First-principles data

| Formula | Symmetry | Functional | Remark | ΔE_f [eV atom⁻¹] | observed |
|---|---|---|---|---|---|
| orthorhombic Ca3S5O | Imm2, #44 | MACE-MPA-0 (machine-learned potential) | - | -1.47 | - |
| TiMnFePt | F-43m | PET-OMat-S (machine-learned potential) | - | -0.42 | - |
| MgAg2SiTe2S2 | C2 | LDA | doubtful: it includes the strain energy of another functional's geometry | -0.43 | - |
| theta-triiron carbide | - | r²SCAN | - | 0.13 | formation enthalpy = 5.98 kcal/mol (orthorhombic, 298 K) |
| FrAgF5 | C2/m | r2SCAN+rVV10+SOC | doubtful: it includes the strain energy of another functional's geometry | -1.71 | - |
| monoclinic Sr3Au2Pb4 | C2/m, #12 | GGA-PBEsol | - | -0.51 | - |
| Ca2Ti2SnO8 | C2/m | SevenNet-0 (machine-learned potential) | - | -2.83 | - |
| monoclinic Co2Ni2CuRu2 | Pm, #6 | HSE06 | doubtful: it includes the strain energy of another functional's geometry | 0.11 | - |